According to TM, Heusler VRu2Si (remark: not the ground state) has a magnetic moment of 0.25 Bohr magnetons per atom.

At the PBEsol level, LuScMn2Ru2Si2Ge2 in #21 ((1+1) SL) shows a magnetic moment of 0.54 Bohr magnetons per atom.

According to HSE06, Cr3Fe3N2 in P321 (1 + 1 superlattice) has a magnetic moment of 0.97 Bohr magnetons per atom.

According to r2SCAN, GdLuCu2Si2 in P-3m1 (1 + 1 superlattice) has a magnetic moment of 1.20 Bohr magnetons per atom.